Computed values

An O atom (bonded to 5 Zn; to 4 Zn without the defect; 4.00 Å from the defect) at an O vacancy holding one H (charge -1; as H on metal; the missing O was bonded to 4 Zn; nearest metals Zn at 1.9 Å, Zn at 2.0 Å, Zn at 2.1 Å, Zn at 2.2 Å and Zn at 3.4 Å) in amorphous Ga-Zn oxide (Ga:Zn = 1:5) was studied in HSE06 on r2SCAN geometries (remark: such values missed their lab check; a learned potential made the glass; it may ionize in a larger cell; metals trap two of the electrons, and in HSE06 such forms are almost never as stable as charge +1), where its oxygen-17 quadrupolar coupling C_Q equals -3.23 MHz.
An O atom (bonded to 3 Ga at 1.87 to 2.04 Å) in amorphous Ga-Zn oxide (Ga:Zn = 5:1) (defect-free, quenched sample 5) was studied in r2SCAN with semicore states (remark: such values missed their lab check; a learned potential made the glass), where its oxygen-17 quadrupolar coupling C_Q equals 4.75 MHz.
Within r2SCAN, an O atom (bonded to 3 In and 1 Ga; 2.97 Å from the defect) at an O vacancy (charge +2; the missing O was bonded to 2 In and 1 Ga; nearest metals Ga at 2.0 Å, In at 2.0 Å, In at 2.5 Å, In at 3.4 Å and In at 3.4 Å) in amorphous In-Ga oxide (In:Ga = 2:1) (remark: such values missed their lab check; a learned potential made the glass) is found to have an oxygen-17 quadrupolar coupling C_Q of 2.52 MHz and an asymmetry parameter η of the electric field gradient tensor of 0.23.
An O atom (bonded to 2 In and 2 Zn at 2.01 to 2.42 Å) in amorphous In-Zn-O with In:Zn = 2:1 (defect-free, quenched sample 7) was studied in r2SCAN with semicore states (remark: such values missed their lab check; a learned potential made the glass), where its oxygen-17 quadrupolar coupling C_Q equals -4.44 MHz.
An O atom (bonded to 3 In and 1 Zn; 3.64 Å from the defect) at an O vacancy with one H 2.8 Å away (charge -1; as H on metal; the missing O was bonded to 2 Ga and 2 Zn; the metals nearest to the vacant site are Ga at 1.5 Å, Ga at 1.6 Å, Zn at 2.5 Å, Zn at 2.8 Å and Ga at 3.6 Å) in low-density amorphous InGaZnO$_{4}$ (5.24 g/cm³) was studied in r2SCAN (remark: such values missed their lab check; a learned potential made the glass; metals trap two of the electrons, and in HSE06 such forms are almost never as stable as charge +1; the sign means little, as η is near 1), where its oxygen-17 quadrupolar coupling C_Q equals 2.42 MHz and its asymmetry parameter η of the electric field gradient tensor equals 0.96.
An O atom (bonded to 2 In and 2 Zn at 1.93 to 2.26 Å) in amorphous In-Zn-O with In:Zn = 1:1 (defect-free, quenched sample 6) was studied in r2SCAN with semicore states (remark: such values missed their lab check; a learned potential made the glass), where its oxygen-17 quadrupolar coupling C_Q equals 2.55 MHz.
Within LAK on r2SCAN geometries, an O atom (bonded to 2 In and 1 Ga; 2.66 Å from the defect) at interstitial H (charge -1; as a hydroxyl; nearest metals Ga at 2.4 Å, Ga at 2.4 Å, Ga at 2.5 Å, In at 2.6 Å and Ga at 3.1 Å) in amorphous In-Ga-O with In:Ga = 1:2 (remark: such values missed their lab check; a learned potential made the glass; metals trap two of the electrons, and in HSE06 such forms are almost never as stable as charge +1; includes a lasting rearrangement of the glass) is found to have an oxygen-17 quadrupolar coupling C_Q of 4.41 MHz.
Within LAK on r2SCAN geometries, an O atom (bonded to 2 In and 1 Ga at 1.89 to 2.20 Å) in amorphous In-Ga-Zn oxide (In:Ga:Zn = 3:1:1) (defect-free, quenched sample 6) (remark: such values missed their lab check; a learned potential made the glass) is found to have an oxygen-17 quadrupolar coupling C_Q of 6.03 MHz.